At the DFT (r2SCAN) level, MnVO3-I (start: r²SCAN) shows a band gap of the r2SCAN run from which G0W0 starts of 0.49 eV.

According to DFT (r2SCAN), TlCu2O4 in C2/c (start: r²SCAN) has a band gap of the r2SCAN run from which G0W0 starts of 0.25 eV.

At the DFT (r2SCAN) level, α-MnSO4 (start: r²SCAN) shows a band gap of the r2SCAN run from which G0W0 starts of 3.75 eV.

At the DFT (r2SCAN) level, SrCrO2 in Cmcm (start: r²SCAN) shows a band gap of the r2SCAN run from which G0W0 starts of 1.53 eV.